{"compound": "Ga1 In3 N6 Sc2", "space_group": "Cm", "system": "-3% equibiaxial strain in (100), other strain components zero", "method": "DFT-PBEsol", "mean distance to the nearest neighbour [Å]": 2.184, "shortest distance from In to its first shell of neighbours [Å]": 2.193, "longest distance from In to its first shell of neighbours [Å]": 2.408}
{"compound": "Mo3 Nb1 O8", "space_group": "Cmmm", "method": "DFT-r2SCAN", "remark": "doubtful: it includes the strain energy of another functional's geometry", "formation energy [eV per atom]": -2.2}